r²SCAN gives Au5MgRa3 in Pmmn an E_surf for the lowest-energy termination of the most easily formed face of 0.28 J/m2 and a work function of the most stable termination of the lowest-energy surface of 2.08 eV.

r²SCAN predicts that BaSc8As4Se6 in P2/m has an E_surf for the lowest-energy termination of the most easily formed face of 0.49 J/m2 and a work function of the most stable termination of the lowest-energy surface of 0.81 eV.

r²SCAN predicts that Cu9Al in Pmma (element: Al) has an E_surf for the lowest-energy termination of the most easily formed face of 1.51 J/m2 and a work function of the most stable termination of the lowest-energy surface of 4.50 eV.

GGA-PBEsol gives Hf2Sc20Ba4Cs2Ge6N17 in I4/mmm an E_surf for the lowest-energy termination of the most easily formed face of 0.04 J/m2 and a work function of the most stable termination of the lowest-energy surface of 1.34 eV.

r²SCAN predicts that CsTh6Al7Si11 in P-6m2 has an E_surf for the lowest-energy termination of the most easily formed face of 0.34 J/m2.

r²SCAN gives Ta8Sc7N16 in R-3m an E_surf for the lowest-energy termination of the most easily formed face of 0.89 J/m2 and a work function of the most stable termination of the lowest-energy surface of 6.22 eV.

r2SCAN+rVV10 predicts that La5BaSb2Te4 in P4/mmm has an E_surf for the lowest-energy termination of the most easily formed face of 0.46 J/m2 and a work function of the most stable termination of the lowest-energy surface of 2.04 eV.

r²SCAN predicts that Ni3CoSr4B4N4 in P-42m has an E_surf for the lowest-energy termination of the most easily formed face of 0.48 J/m2.

r2SCAN+rVV10 gives La3BaSb2Te2 in P4/mmm an E_surf for the lowest-energy termination of the most easily formed face of 0.42 J/m2 and a work function of the most stable termination of the lowest-energy surface of 2.48 eV.

r²SCAN predicts that Sc2Ti11Mo8Pt3B24 in Pmmm has an E_surf for the lowest-energy termination of the most easily formed face of 1.69 J/m2.

r²SCAN gives TaY5N6 in P63/mmc an E_surf for the lowest-energy termination of the most easily formed face of 2.10 J/m2 and a work function of the most stable termination of the lowest-energy surface of 3.35 eV.

r²SCAN predicts that Sc5GeS4 in I4/m has an E_surf for the lowest-energy termination of the most easily formed face of 0.67 J/m2 and a work function of the most stable termination of the lowest-energy surface of 3.06 eV.

r2SCAN+D4 gives KLa7Pt2Rh2Te6 in P-3m1 an E_surf for the lowest-energy termination of the most easily formed face of 0.48 J/m2 and a work function of the most stable termination of the lowest-energy surface of 1.14 eV.

r2SCAN+rVV10 gives Hf3KN4 in R-3m an E_surf for the lowest-energy termination of the most easily formed face of 1.34 J/m2 and a work function of the most stable termination of the lowest-energy surface of 3.54 eV.

r²SCAN gives CsSc9Ir8Pt4Al5Te2 in Pmmm an E_surf for the lowest-energy termination of the most easily formed face of 0.27 J/m2.

r²SCAN predicts that Pt3Fe26 in R-3m has an E_surf for the lowest-energy termination of the most easily formed face of 2.27 J/m2, a work function of the most stable termination of the lowest-energy surface of 4.05 eV and a Pt fraction of the lowest-energy surface in top view of 30 %.